Computed values

We ran LDA + Landauer transport on the manganese-containing Σ = 3 (111)[1-10] symmetrical tilt (coherent twin) boundary in face-centred cubic Ir (occupying Ir lattice sites, 1.3 solutes per nm²) (remark: the same calculation in r2SCAN missed its lab check on pure metals' clean boundaries; what a magnetic solute adds depends strongly on the functional; may not be converged) and found that its spin-up resistance-area product is 0.238 fΩ m² and its spin-resolved specific resistance (spin down) is 0.342 fΩ m². We ran r2SCAN + Landauer transport on substitutional Co on the Ru site of the Σ9(221)[1-10] symmetric tilt grain boundary in CsCl-type RuAl (3.75 solutes per nm² of boundary) (remark: this method missed its lab check on pure metals' clean boundaries; the functionals differ widely on the added resistance; what a magnetic solute adds depends strongly on the functional; the functionals differ on the solute's moment; may not be converged) and found that its spin-up resistance-area product is 2.71 fΩ m² and its spin-resolved specific resistance (spin down) is 2.47 fΩ m². When the cobalt-containing Σ = 3 (111)[1-10] symmetrical tilt (coherent twin) boundary in face-centred cubic Rh (occupying Rh lattice sites, 1.33 solutes per nm²) is calculated with r2SCAN + Landauer transport (remark: this method missed its lab check on pure metals' clean boundaries; what a magnetic solute adds depends strongly on the functional; may not be converged), the spin-up resistance-area product is 0.282 fΩ m² and the spin-resolved specific resistance (spin down) is 0.228 fΩ m². When Co substituting for Ni at the Σ3 (111)[1-10] symmetric tilt grain boundary in CsCl-type NiAl (1.76 solute atoms per nm²) is calculated with r2SCAN + Landauer transport (remark: this method missed its lab check on pure metals' clean boundaries; what a magnetic solute adds depends strongly on the functional; the functionals differ on the solute's moment; may not be converged), the spin-up resistance-area product is 1.42 fΩ m² and the spin-resolved specific resistance (spin down) is 1.66 fΩ m².